Simulation summary

r2SCAN gives Sc<sub>3</sub>InO(110) surface in Pm-3m, #221 (ScInO-terminated, with 2 Sc beneath and, on the other side, terminated by 2 Sc, with ScInO beneath) an average surface formation energy of 1.53 J m-2 and a mean direction-averaged surface stress (tensile positive) of 1.5 N/m.
r2SCAN gives HfFeSi(100) surface in Pnma, #62 (Hf-terminated, with Hf beneath and, on the other side, Fe-terminated, with Si beneath) an average surface formation energy of 2.76 J m-2 and a mean direction-averaged surface stress (tensile positive) of 1.9 N/m.
r2SCAN gives V<sub>5</sub>Ge(110) surface in Cmmm, #65 (V-terminated, with V, V, V and V beneath and, on the other side, Ge-terminated, with V beneath) an average surface formation energy of 2.59 J m-2 and a mean direction-averaged surface stress (tensile positive) of 1.9 N/m.
r2SCAN predicts that CaV<sub>4</sub>O<sub>8</sub>(001) surface in Cm, #8 (O-terminated, with O and V beneath and, on the other side, O-terminated, with V, O, O and Ca beneath) has an average surface formation energy of 1.08 J m-2 and a mean direction-averaged surface stress (tensile positive) of 1.9 N/m.